Calculations on In5Sb3As2 [I-4m2] (-2.25% biaxial strain in the (001) plane) with PBE yield a mean atomic volume of 33.0 Å³ per atom.

With PBEsol, we obtain for L10 PdFe a mean atomic volume of 13.2 Å³ per atom.

With PBE, we obtain for LaAgO3 [Pm-3m] (under 10 GPa) a mean atomic volume of 13.1 Å³ per atom.

Calculations on Ca3Pb [Pm-3m] (+0.8% [001] uniaxial strain) with r2SCAN (remark: doubtful: differences from other cells or methods may come from unequal k-meshes, smearings or other settings) yield a mean atomic volume of 32.1 Å³ per atom.

Calculations on TaNbO5 [Pmc21] (-0.75% biaxial strain in the (001) plane) with r2SCAN yield a mean atomic volume of 17.0 Å³ per atom.

Calculations on AgCu3In2 [Amm2] ((001) in-plane biaxial strain of -1.2%) with PBEsol yield a mean atomic volume of 15.4 Å³ per atom.

With SevenNet-l3i5 (machine-learned potential), we obtain for La6ZnSiC2 [P4/mmm] a mean atomic volume of 27.6 Å³ per atom.

With SevenNet-0+D3(BJ) (machine-learned potential), we obtain for Cs2HgF4 [I4/mmm] a mean atomic volume of 22.9 Å³ per atom.